DFT results

With r2SCAN, we obtain for TiAgB (space group R-3m) a wavelength (dip in reflectance) of 450 nm and a reflectance (dip in reflectance) of 38 %.
With r2SCAN, we obtain for Ti2NbPd (space group P4/mmm, no. 123) a wavelength (dip in reflectance) of 420 nm and a reflectance (dip in reflectance) of 49 %.
With r2SCAN, we obtain for Ba2ZnSn3 (space group Fmmm, no. 69) a wavelength (dip in reflectance) of 450 nm and a reflectance (dip in reflectance) of 41 %.
With r2SCAN, we obtain for Ga2Al (space group C2/m) a wavelength (dip in reflectance) of 580 nm and a reflectance (dip in reflectance) of 81 %.